Simulation summary

[DFT-r2SCAN] Ti2VC3 (space group I4/mmm) (remark: metallic, and in good metals electrons carry most of the heat): electronic thermal conductivity by Wiedemann Franz at 300 K (PBEsol) = 25.00 W/(m K), Debye mean of the sound speeds = 6.95 km/s, highest sound speed in any direction = 10.57 km/s, lowest sound speed in any direction = 6.07 km/s, acoustic impedance of a polycrystal = 53.8 MRayl, least lattice thermal conductivity at 300 K by Cahill's model = 1.71 W/(m K)